Within HSE06 hybrid DFT, Ni6TiSi3Ge (Amm2) is found to have a computed energy gap of 0.00 eV.

Within HISS, a (010) slab of Ba4Sr2Ca3 (C2/m) (4.7 Å thick) is found to have a computed energy gap of 0.00 eV.

Within r2SCAN meta-GGA, an Al_Ti center in hexagonal titanium diboride (1-in-8 replacement) is found to have a substitutional energy of 3.57 eV.

Within r²SCAN+D3(BJ), a (110) slab of CaZr4Zn5 (P4/mmm) (9.5 Å thick) is found to have a DOS near E_F (about ±0.2 eV) of 0.746 states/eV per atom.

The (110) surface of MgIr2In (Fm-3m) (8.9 Å film) was studied in HSE06 hybrid DFT (remark: doubtful: it includes the strain energy of another functional's geometry), where its surface formation energy equals 1.90 J/m^2.

Within HSE03+SOC, a (100) slab of MgPt2Al (I4/mmm) (10.2 Å thick) is found to have a computed energy gap of 0.00 eV.

Within r²SCAN+D3(BJ), Hf2ZrNbN4 (R-3m) is found to have a computed energy gap of 0.00 eV.

Within r2SCAN meta-GGA, the (0001) surface of C40 NbSi2 (P6222) (8.8 Å film) is found to have an average distance from each atom to its closest neighbor of 2.568 Å, a film thickness measured between the outermost atomic centers of 6.603 Å and a shortest interatomic distance of 2.546 Å.